Simulation summary

We ran LAK on neutral Ta on the Ga site (Ta_{Ga}) in GaTaO4 (I41md) (48-atom host supercell, chemical potentials taken from the elemental phases) (remark: doubtful: it includes the strain energy of another functional's geometry) and found that its energy of formation is -0.9 eV.